Simulation summary

r2SCAN on r2SCAN+rVV10 geometries run on hydroxylated monoclinic HfO2(-111), with 2.3 terminal OH and 2.3 bridging OH per nm², Hf atom (in C8H20HfN2; bonded to 2 N, and to 4 O of the surface) of the adsorbed product of the step O-H* + O-Hf(NEt2)3* → (O)2Hf(NEt2)2* + HNEt2 (earlier: Hf(NEt2)4 binds at O-H and loses NEt2 as HNEt2), coverage 0.76 per nm² (remark: the product may have lower forms) finished: initial-state Bader charge of Hf (no core hole) = 2.45 e, QTAIM charge of Hf in the presence of the core hole, including the hole's charge = 2.52 e, Bader electrons gained by the adsorbate upon core-hole creation (overestimates the charge transfer) = 0.49